CuAlS₂ (space group P4₂/m, #84) / DFT (r2SCAN) / bulk elastic modulus: 14 GPa [observed: CuAlS2 (chalcopyrite, I-42d): bulk modulus 99 GPa]
Sb4N6O (space group Pnnm) / hybrid DFT (HSE06) / bulk elastic modulus: 70 GPa
LaCuF₆ (space group R3̄m, #166) / mBJ / highest spin magnetic moment among all atomic sites: 1.292 Bohr magnetons
H₂CdF₄ (space group C2/m, #12), at 5 GPa / TASK / hole effective mass (harmonic mean over directions): 2.842 m_e
Co₄MgIn₃ (space group P4/mmm, #123) / OFR2 / electronic density of states near the Fermi level (within about 0.2 eV): 0.533 states/eV per atom
RbKHgTe (space group F4̄3m, #216) / DFT (PBEsol) / lowest zone-center optical phonon frequency (negative if imaginary): 36.41 cm-1 / one-third of the trace of the high-frequency dielectric tensor: 6.803 / long-wavelength index of refraction (isotropic average): 2.608 / birefringence Δn (ne − no): 0.000
InGa₄AlN₆ (space group P3, #143) / GFN1-xTB (tight binding) / average volume per atom: 13 A^3/atom
TiPdSi (space group P4/nmm) / MS-PBEl / ΔHf: -0.5 eV/atom
Y₅ScSb₆ (space group C2/m, #12) / PET-OMat-S (machine-learned potential) (remark: without LO-TO splitting) / highest Γ-point phonon frequency: 187 cm-1
MnFeCo₆ (space group Cmmm, #65) / BEEF-vdW / electronic density of states near the Fermi level (within about 0.4 eV): 1.379 states/eV per atom / spin polarisation in the vicinity of the Fermi level: -19.21 % / highest spin magnetic moment among all atomic sites: 2.202 Bohr magnetons
BiAsSb₂S₃Te₃ (space group Pm, #6) / rev-vdW-DF2 / average volume per atom: 28 A^3/atom
L12 NbRu3 (space group Pm-3m) / WC / electronic density of states near the Fermi level (within about 0.2 eV): 1.139 states/eV per atom / mean Fermi speed: 4.726 10⁵ m/s